When a substitutional As impurity at the Si site in 4H-SiC (4H, Si(k) site, q = +1, defect concentration 1×10²⁰ cm⁻³, free-carrier scattering neglected) is calculated with r²SCAN + T-matrix and Boltzmann transport (remark: this method missed its lab check on dopants that give free carriers; the defect's scattering is probably a little low), the average inverse phonon lifetime due to defects at 2 THz is 0.23 ns⁻¹, the average inverse phonon lifetime due to defects at 3 THz is 1.4 ns⁻¹, the average inverse phonon lifetime due to defects at 4 THz is 6.1 ns⁻¹, the average inverse phonon lifetime due to defects at 6 THz is 100 ns⁻¹, the average inverse phonon lifetime due to defects at 8 THz is 120 ns⁻¹ and the average inverse phonon lifetime due to defects at 12 THz is 51 ns⁻¹.

We ran PBEsol (partly with r²SCAN force constants) + T-matrix and Boltzmann transport on a substitutional Sb impurity at the Al site in AlN (1E20 defects/cc, defect charge -2, free-carrier scattering off) (remark: the same calculation in r2SCAN missed its lab check on dopants that give free carriers; the defect's scattering is probably a little low; from a small supercell, whose images affect the defect strongly) and found that its average inverse phonon lifetime due to defects at 2 THz is 150 ns⁻¹, its average inverse phonon lifetime due to defects at 3 THz is 93 ns⁻¹, its average inverse phonon lifetime due to defects at 4 THz is 300 ns⁻¹, its average inverse phonon lifetime due to defects at 6 THz is 200 ns⁻¹, its average inverse phonon lifetime due to defects at 8 THz is 210 ns⁻¹ and its average inverse phonon lifetime due to defects at 12 THz is 170 ns⁻¹.